compound; system; functional; remark; result
bare cubic TaN(100), distorted; C atom (bonded to 3 H and Al, and to Ta of the surface) of intact adsorbed AlMe2Cl, coverage 0.65 per nm²; r²SCAN ΔSCF on r²SCAN+rVV10 geometries; "its lab check passed, but had no case like this; the thin slab distorts; the surface is metastable, as it has a lower form; the slab is probably too thin, so it may be 0.4 eV off"; C 1s binding energy (referenced to the Fermi level, calibrated to one measured line) 284.65 eV
bare Cu(100); "C atom (bonded to 2 H and C, and to Cu of the surface; one of 2 alike) of intact adsorbed C2H4, coverage 0.99 per nm²"; r²SCAN ΔSCF on r²SCAN+rVV10 geometries; -; C 1s binding energy (referenced to the Fermi level, calibrated to one measured line) 284.08 eV
α-cristobalite SiO2(101) with 4.9 single silanols per nm²; "C atom (in C6H17HfN2S; bonded to 2 H, N and C; one of 2 alike) of the adsorbed product of the step O-Hf(NEtMe)3* + H2S → O-Hf(NEtMe)2(SH)* + HNEtMe (earlier: Hf(NEtMe)4 binds at O-H and loses NEtMe as HNEtMe), coverage 0.61 per nm²"; r²SCAN ΔSCF on r²SCAN+rVV10 geometries; "its lab check passed, but had no case like this; the product may have lower forms"; C 1s BE (vs. E_vac of the adsorbate-free surface, one-point calibration to experiment) 290.55 eV
clean (001) face of HfO2 in the monoclinic phase; "C atom (bonded to 3 H and Si; one of 5 alike) of intact adsorbed SiMe3(NHSiMe3), surface coverage 0.95 nm⁻²"; r²SCAN ΔSCF on r²SCAN+rVV10 geometries; "its lab check passed, but had no case like this; the surface is metastable, as it has a lower form; at best metastable, as a reacted form is lower; a bond of the surface opens"; C 1s BE (vs. E_vac of the adsorbate-free surface, one-point calibration to experiment) 289.60 eV
bare Pd(111); "C atom (in CO; bonded to O, and to 3 Pd of the surface) of reacted Mo(CO)6 (split into C5MoO5 (on Pd) and CO (on Pd)), coverage 0.95 per nm²"; r²SCAN ΔSCF on r²SCAN+rVV10 geometries; "its lab check passed, but had no case like this; other products may be lower"; C 1s binding energy (referenced to the Fermi level, calibrated to one measured line) 285.60 eV
uncovered (0001) face of ruthenium; "C atom (bonded to H, O and 2 C; C-O 1.43 Å, C-C 1.51 to 1.52 Å; one of 3 alike) of intact adsorbed Hf(OiPr)4, surface coverage 0.63 nm⁻²"; RPBE ΔSCF on r²SCAN+rVV10 geometries; its lab check passed, but had no case like this; C 1s binding energy (referenced to the Fermi level, calibrated to one measured line) 286.22 eV
hydroxylated (-111) surface of monoclinic ZrO2 with 4.5 bridging OH groups per nm²; C atom (bonded to 3 H and C) of intact adsorbed RuCpEt(CO)2, surface coverage 0.75 nm⁻²; r²SCAN ΔSCF on r²SCAN+rVV10 geometries; its lab check passed, but had no case like this; C 1s BE (vs. E_vac of the adsorbate-free surface, one-point calibration to experiment) 289.84 eV
bare Cu2O(111); "C atom (in C4H10AlO; bonded to 3 H and Al) of reacted AlMe2(OiPr) (split into C4H10AlO (on Cu and O) and CH3 (on O)), coverage 0.81 per nm²"; r²SCAN ΔSCF on r²SCAN+rVV10 geometries; "its lab check passed, but had no case like this; another termination may be more stable; the surface is metastable, as it has a lower form; includes a rearrangement of the slab; other products may be lower"; C 1s BE (vs. E_vac of the adsorbate-free surface, one-point calibration to experiment) 288.52 eV
hydroxyl-covered (0001) face of alpha-Al2O3 bearing 15.3 bridged OH groups per square nanometre; "C atom (in a molecule with no bond to the surface; bonded to 3 H and C; one of 3 alike) of intact adsorbed (2,4-dimethylpentadienyl)(ethylcyclopentadienyl)ruthenium, surface coverage 0.73 nm⁻²"; HSE06 ΔSCF on r²SCAN+rVV10 geometries; its lab check passed, but had no case like this; C 1s BE (vs. E_vac of the adsorbate-free surface, one-point calibration to experiment) 289.62 eV
clean (010)-oriented NiSi surface (Pnma convention, b shorter than a and c); C atom (bonded to H and 2 C, and to Ni of the surface) of intact adsorbed pyrrole, surface coverage 0.89 nm⁻²; PBEsol ΔSCF on r²SCAN+rVV10 geometries; "its lab check passed, but had no case like this; the thin slab distorts; the surface is metastable, as it has a lower form"; C 1s binding energy (referenced to the Fermi level, calibrated to one measured line) 284.71 eV
uncovered (0001) face of titanium; C atom (bonded to 6 Ti of the surface) of reacted Mo(CO)6 (split into C4MoO4 (on Ti), C (on Ti), O (on Ti) and CO (on Ti)), surface coverage 0.84 nm⁻²; PBEsol ΔSCF on r²SCAN+rVV10 geometries; "its lab check passed, but had no case like this; other products may be lower"; C 1s binding energy (referenced to the Fermi level, calibrated to one measured line) 282.24 eV
Si0.5Ge0.5(100), with OH on each dimer's Si and H on its Ge, on alternate sides of the row; "C atom (in C8H26N4Sn; bonded to 3 H and N; one of 8 alike) of reacted Sn(NMe2)4 (turned into C8H26N4Sn (with H2 from the slab, on Ge)), coverage 0.82 per nm²"; PBEsol ΔSCF on r²SCAN+rVV10 geometries; "its lab check passed, but had no case like this; one random arrangement of the alloy; other products may be lower"; C 1s BE (vs. E_vac of the adsorbate-free surface, one-point calibration to experiment) 290.00 eV
p(2×2) asymmetric-dimer reconstruction of clean Ge(100); "C atom (in C4H10Ga; bonded to 3 H and C; one of 2 alike) of reacted GaEt3 (split into C4H10Ga (on Ge) and C2H5 (on Ge)), surface coverage 0.78 nm⁻²"; HSE06 ΔSCF on r²SCAN+rVV10 geometries; "its lab check passed, but had no case like this; other products may be lower"; C 1s BE (vs. E_vac of the adsorbate-free surface, one-point calibration to experiment) 289.29 eV
bare Ir(111); "C atom (in C2H6N; bonded to 3 H and N; one of 4 alike) of the adsorbed product of the step Ti(NMe2)3* → Ti(NMe2)2* + NMe2* (earlier: Ti(NMe2)4 dissociates at its bond to NMe2), coverage 0.98 per nm²"; RPBE ΔSCF on r²SCAN+rVV10 geometries; "its lab check passed, but had no case like this; the product may have lower forms"; C 1s binding energy (referenced to the Fermi level, calibrated to one measured line) 284.86 eV
bare (0001) β-Si3N4; "C atom (in C6H17N2Si; bonded to 3 H and N; C-N 1.49 Å) of reacted SiMe2(NMe2)2 (split into C6H17N2Si (on N and Si) and H (on N)), surface coverage 0.67 nm⁻²"; PBEsol ΔSCF on r²SCAN+rVV10 geometries; "its lab check passed, but had no case like this; the surface is metastable, as it has a lower form; other products may be lower"; C 1s BE (vs. E_vac of the adsorbate-free surface, one-point calibration to experiment) 290.67 eV
a-Si2N2O carrying 1.7 NH2, 3.4 OH and 3.4 NH groups per square nanometre; "C atom (bonded to 3 H and N; one of 8 alike) of intact adsorbed Hf(NMe2)4, surface coverage 0.85 nm⁻²"; PBEsol ΔSCF on r²SCAN+rVV10 geometries; "its lab check passed, but had no case like this; one small patch, and a learned potential made the glass; the surface is metastable, as it has a lower form"; C 1s BE (vs. E_vac of the adsorbate-free surface, one-point calibration to experiment) 290.47 eV